The Ta_i defect in beta-Si3N4 (q = +2, S = 3/2, approximately S6 symmetry) was studied in r2SCAN on HSE06 geometries, where its summed spin population Σρ(N) equals 0.54 electrons, its summed spin population Σρ(Si) equals 0.24 electrons and its summed spin population Σρ(Ta) equals 2.23 electrons.